{"compound": "orthorhombic TlGaOSe", "space_group": "Pmm2", "method": "PW91", "remark": "doubtful: it includes the strain energy of another functional's geometry", "ΔHf [eV per atom]": -0.86}
{"compound": "orthorhombic CaAl2ZrO6", "space_group": "Imm2", "method": "DFT-PBEsol", "ΔHf [eV per atom]": -3.22}
{"compound": "GeIn2S2Te2", "space_group": "I-4m2", "method": "PET-OMat-S (machine-learned potential)", "ΔHf [eV per atom]": -0.19}
{"compound": "orthorhombic Sn2GeSiN4", "space_group": "Pmc21", "method": "PET-OMat-S (machine-learned potential)", "ΔHf [eV per atom]": -0.22}